First-principles data

Q: What does HSE06-D3(BJ)//r2SCAN+rVV10 give for the reaction O-SiMe2(NMe2)* + H2O → O-SiMe2(OH)* + HNMe2 (co-reactant's ligand exchange; following O-H* + SiMe2(NMe2)2 → O-SiMe2(NMe2)* + HNMe2; the grafted Si is bonded to one O of the surface) on hydroxylated alpha-Al₂O₃ (0001) surface with 15.3 bridging OH groups per square nanometre (lateral cell area of 1.37 nm²) (remark: r2SCAN+rVV10 missed its lab check on barriers)?
A: The activation barrier (from the adsorbed state) is 1.78 eV, the transition-state energy (relative to the separated reactants) is 1.15 eV and the reverse barrier (from the adsorbed products) is 2.04 eV.

Task: estimate the HSE06 band edges on the r2SCAN+rVV10 line-up result for a shorted capacitor of polar (Pca21) ZrO2 (001) between Ni-ended NiSi2(001) electrodes (8 cation planes thick, fluorite-type NiSi2 strained to fit the film, abrupt single-domain model, polarization counted from cubic fluorite) (remark: this method missed its lab check; the electrode is strained by up to 5.8%).
Answer: electron barrier (interface that the polarization points away from) 2.81 eV, electron barrier (interface that the polarization points toward) 2.94 eV, hole barrier (interface that the polarization points away from) 2.71 eV and hole barrier (interface that the polarization points toward) 2.58 eV

Q: What does B2GP-PLYP-D3(BJ)//ωB97X-D3(BJ) give for the gas-phase ion-pair formation e⁻ + Zr(MeCp)2Me → Zr(MeCp)2⁺ + CH3⁻ + e⁻ (remark: not checked against measurements)?
A: The thermochemical threshold energy at 0 K is 8.04 eV.

Q: What does optB88-vdW//r2SCAN+rVV10 give for the reaction O-H* + Ru(EtCp)(NC4H4) → O-Ru(EtCp)* + pyrrole (Ru(EtCp)(NC4H4) = (ethylcyclopentadienyl)(pyrrolyl)ruthenium) on β-Si3N4(0001) with 6.0 OH and 6.0 NH per nm² (1.50 nm² cell) (remark: not checked against measurements; the slab has a lower form)?
A: The reaction energy (from the separated reactants to the adsorbed products) is -0.48 eV, the reaction energy (from the separated reactants to the separated products) is 0.64 eV and the desorption energy of the gaseous product is 1.12 eV.

Q: What does r2SCAN with semicore states give for an In atom (bonded to 5 O at 2.04 to 2.23 Å) in indium zinc oxide (amorphous, 1 In per 1 Zn) (non-defective cell, melt-quench realization 1) (remark: such values missed their lab check, which had only other elements; a learned potential made the glass)?
A: The quadrupole coupling C_Q of ¹¹⁵In is -238 MHz.

Q: What does r2SCAN on HSE06 geometries give for the C_O–V_O complex in m-HfO₂ (+1 charge state, spin-1/2, at O sites with 4 and 3 Hf neighbors at average distances of 2.20 and 2.08 Å respectively, near-C1 symmetry) (remark: this charge is never the stable one)?
A: The net spin on all the C atoms is 0.68 electrons, the net spin on all the Hf atoms is 0.10 electrons and the net spin on all the O atoms is 0.22 electrons.

Task: estimate the PBE0-D3(BJ) result for gaseous GeMe3(NC4H8) (NC4H8: pyrrolidino).
Answer: dipole moment 0.53 D, HOMO energy -5.91 eV, computed HOMO-LUMO gap 5.63 eV, zero-point energy 601.1 kJ/mol, standard entropy at 298 K 470 J/(mol K) and harmonic wavenumber of the strongest infrared band 2916 cm-1

Task: estimate the HSE06 on r2SCAN geometries result for a Ga atom (bonded to 5 O; 2.67 Å from the defect) at interstitial H (charge +1; as a hydroxyl; nearest metals In at 2.5 Å, Zn at 2.5 Å, Zn at 2.5 Å, Ga at 2.7 Å and Ga at 3.0 Å) in amorphous In-Ga-Zn-O (In:Ga:Zn = 3:1:2) (remark: such values missed their lab check; a learned potential made the glass).
Answer: quadrupole coupling C_Q of ⁷¹Ga 24.5 MHz